Calculated properties

According to PET-OMat-S (machine-learned potential), Ir₂GeSi in P2₁/m, no. 11 has a lowest zone-centre optic mode frequency (negative when imaginary) of 80.14 1/cm.
According to GGA-PBEsol, ruthenium ditelluride (RuTe₂) in Pa-3, no. 205 (remark: doubtful: the gap is so narrow that the bands may be crossed or inverted) has a calculated minimum direct band gap of 0.310 eV.
At the r²SCAN level, perovskite barium zirconium trisulfide (+3% biaxial strain in the (100) plane) shows a longest center-to-vertex distance in the Ba coordination polyhedron of 3.447 Å and an ε_zz (z normal to the (100) plane) of -3.439 %.
Experimentally, ZnSiO3 (ilmenite) has a bulk modulus of 216 GPa (K' assumed 4, static compression XRD). According to rigid-ion Morse (force field), ZnSiO3 in R32 has a K_0 of 220 GPa.